| compound | space group | case | method | remark | E_vac − E_CBM [eV] | experimental value |
|---|---|---|---|---|---|---|
| strontium peroxide | - | (100) slab, about 10 Å thick, with S for the outermost O | optB86b-vdW | - | 3.50 | - |
| Sr4O3F2 | C2/m | (010) slab, 3.6 Å film | PBEsol | - | 1.28 | - |
| Pt3SeS5 | - | two-dimensional crystal | PBEsol | doubtful | 4.40 | - |
| FeBi2F8 | C2/m | (010) slab, 11.0 Å film | PBEsol | - | 3.95 | - |
| LaTaO4 | I41/a | (101) surface, 9.7 Å film | HSE06 | - | 0.92 | - |
| corundum-type indium oxide | R-3c | (11-20) slab, 8.3 Å film | PBEsol | - | 5.92 | In2O3 (Ia-3): electron affinity = 4.5 eV |
| BaAg2HfSe4 | I222 | (010) slab, 11.4 Å film | TASK | - | 3.37 | - |
| mercuric bromide | P-3m1 | two-dimensional crystal, 3 layers | rev-vdW-DF2 | - | 5.49 | - |